First-principles data

At the r2SCAN level, a film of Ta2Se on ZnO(10-10) shows an interface energy of 0.36 J/m².